[DD-r2SCAN] zinc-blende gallium phosphide, tellurium substitutional on phosphorus (TeP), in its lowest form at each charge (remark: not checked against measurements): relaxation volume (charge +1, Fermi level at the valence band top) = 16.2 Å³, relaxation volume (charge +1, Fermi level at the conduction band bottom) = 13.3 Å³, slope of the formation energy with tensile biaxial strain in the (001) plane (charge +1, Fermi level at the valence band top) = -105 meV/%, slope of the formation energy with tensile strain under uniaxial stress along [110] (charge +1, Fermi level at the valence band top) = -51 meV/%
[r2SCAN] amorphous indium gallium oxide with an atomic In:Ga ratio of 1:2, O atom (bonded to 1 In and 2 Ga; 3.99 Å from the defect) at interstitial H (charge -1; as a hydroxyl; nearest metals Ga at 2.4 Å, Ga at 2.6 Å, In at 2.7 Å, Ga at 2.9 Å and In at 2.9 Å) (remark: such values missed their lab check; a learned potential made the glass; metals trap two of the electrons, and in HSE06 such forms are almost never as stable as charge +1; includes a lasting rearrangement of the glass): quadrupole coupling C_Q of ¹⁷O = 6.08 MHz, field-gradient asymmetry η = 0.45
[rev-vdW-DF2] surface reaction MoOCl4(ad) → MoCl4(ad) + O(ad) on the Si termination of tetragonal MoSi2(112) in the presence of preadsorbed Si (16.9 atoms per nm²), 1.24 nm² cell (remark: this method missed its lab check on clean surfaces' barriers; the layer has a lower arrangement that the search missed; the surface itself rearranges; counts from the reactant's rearranged layer; only an estimate, as no saddle converged): energy of the transition state relative to the gas-phase reactant = -2.65 eV
[HSE06] zinc-blende GaAs [F-43m], Be on Ga's site next to a vacancy of As, charge +1, spin 1/2, about Cs symmetry, nucleus: Ga with 3 As at 2.45 to 2.46 Å, with the most spin (remark: this charge is never the stable one): net spin on the atom (in its Voronoi cell) = 0.416 electrons, net s spin on the atom (in its PAW sphere) = 0.060 electrons, net p spin on the atom (in its PAW sphere) = 0.178 electrons, net d spin on the atom (in its PAW sphere) = 0.001 electrons
[TASK on r2SCAN geometries] cubic ZnS (F-43m) with Ga on 3.12% of the Zn sites (8.0×10²⁰ cm⁻³), periodic array of neutral dopants, at the undoped r2SCAN lattice, no spin-orbit coupling (remark: not checked against measurements): computed mean energy of the majority-spin impurity band in the gap (above the valence band edge) = 2.89 eV, computed bottom of the majority-spin impurity band in the gap (above the valence band edge) = 2.73 eV, computed top of the majority-spin impurity band in the gap (above the valence band edge) = 2.93 eV, filling of the majority-spin impurity band in the gap = 100 %, share on Ga of the majority-spin impurity band in the gap = 41 %, share on Ga's neighbors of the majority-spin impurity band in the gap = 47 %
[rev-vdW-DF2] reaction Ru(EtCp)(dmpd)* → Ru(dmpd)* + (EtCp)* on Ru(10-15) precovered with 11.8 H per nm², 1.69 nm² cell, dmpd: 2,4-dimethylpentadienyl (remark: the barrier may be far too high, as the path may not begin at the reactant's lowest pose; DFT didn't follow the whole path): Ru-C distance in the transition state (breaking bond) = 2.60 Å, magnitude of the transition state's imaginary frequency (rigid slab) = 95 cm-1, net Bader charge on the adsorbate in the transition state = -0.24 e, zero-point correction to the forward barrier = -0.13 eV
[transition-state theory on RPBE with r2SCAN+rVV10's prefactor] Nb adatom on Ir(100) (remark: the same calculation in r2SCAN+rVV10 missed its lab check on barriers): rate per path of hopping in the easiest direction (25 °C) = 2.3e-08 s⁻¹, rate per path of hopping in the easiest direction (100 °C) = 0.00025 s⁻¹, rate per path of hopping in the easiest direction (250 °C) = 9.9 s⁻¹, rate per path of hopping in the easiest direction (400 °C) = 3500 s⁻¹
[r2SCAN+rVV10] polar orthorhombic (Pca21) Hf0.5Zr0.5O2 with La on 3.12% of the cation sites and P on 3.12% of the cation sites, stress-free, one quasi-random Hf15Zr15LaPO64 cell (remark: not checked against measurements): lattice constant a = 5.272 Å, lattice constant b = 5.054 Å, lattice constant c = 5.100 Å
[rev-vdW-DF2//r2SCAN+rVV10] α-cristobalite SiO2(101) at a hydroxyl coverage of 4.9 nm⁻² (one OH per silanol Si), reaction Y-O-H* + SiCl4 → Y-O-SiCl3* + HCl (next cycle's ligand exchange; following O-H* + YCp3 → O-Y(C5H5)2* + CpH and then O-Y(C5H5)2* + H2O → O-Y(C5H5)(OH)* + CpH and then O-Y(C5H5)(OH)* + H2O → O-Y(OH)2* + CpH; the grafted Y is bonded to three O and one OH of the surface), 1.63 nm² cell (remark: not checked against measurements; a surface group had already gained or lost an atom, unlike in the equation; the starting fragment isn't quite the equation's): adsorption energy before reaction (negative if bound) = -1.01 eV, reaction energy (from the separated reactants to the separated products) = -0.98 eV, reaction energy (from the separated reactants to the adsorbed products, before desorption) = -1.48 eV, desorption energy of the gaseous product = 0.50 eV
[DD-RSH-CAM] bixbyite scandium oxide, platinum substitutional on scandium (PtSc), on the 24d site with 6 O neighbours at a mean 2.12 Å: emission width at 300 K (hole capture at charge -1) = 0.68 eV
[PW6B95-D3(BJ)//ωB97X-D3(BJ)] product complex for the gas-phase ligand-exchange reaction Ta(CH3O)5 + SiH2Cl2 → Ta(CH3O)4Cl + SiH2ClOCH3, singlet (remark: not checked against measurements): enthalpy at 298 K relative to the separated reactants = -123.8 kJ/mol
[DD-PBE0 on HSE06 geometries] w-aluminum nitride, complex formed by a sulfur substitutional on nitrogen and a zirconium substitutional on aluminum (SN–ZrAl), charge +1, spin 1/2, about Cs symmetry, nucleus: Al with 3 N at 1.85 to 1.86 Å and 1 S at 2.20 Å, 3.75 Å from the atom with the most spin, mean of 2 alike (remark: the isotropic part lacks core polarization): isotropic ²⁷Al hyperfine coupling a = 6.75 MHz, axial ²⁷Al hyperfine coupling b (A∥ = a + 2b) = 0.90 MHz
[r2SCAN on HSE06 geometries] ordered Hf0.5Zr0.5O2 [Pc], complex formed by an aluminum substitutional on zirconium and a tungsten substitutional on hafnium (AlZr–WHf), polar orthorhombic phase, Hf and Zr in alternate (001) planes, charge -3, spin 1, about C1 symmetry, nucleus: O with 1 Hf at 2.03 Å, 1 Zr at 2.08 Å and 1 W at 2.10 Å, 2.1 Å from the atom with the most spin: net spin on the atom (in its Voronoi cell) = 0.074 electrons
[r2SCAN+rVV10//rev-vdW-DF2] elementary step Zn(C2H5)2* + * → Zn(C2H5)* + C2H5* on Co(0001) (remark: the same calculation in rev-vdW-DF2 missed its lab check; it probably has a faster way to split; no saddle, as the path falls straight to the products; a reactant or product has no intact minimum): energy of the proposed path's top relative to the gas-phase reactant = -1.09 eV
[rev-vdW-DF2] reaction cyclo[C(CH3)N(CH3)SiH2N(CH3)]* → cyclo[C(CH3)N(CH3)SiHN(CH3)]* + H* on Ni/Si-terminated NiSi(010) (axes b < a < c) (remark: this method missed its lab check): activation barrier from the adsorbed reactant = 0.25 eV
[r2SCAN] hexagonal niobium nitride [P-6m2], beryllium substitutional on niobium (BeNb), rich limits set by the pure elements or spontaneous vacancies, ignoring other compounds (remark: not checked against measurements): solution energy (Nb-rich, Be from bulk Be) = 3.64 eV, solution energy (N-rich, Be from bulk Be) = 0.98 eV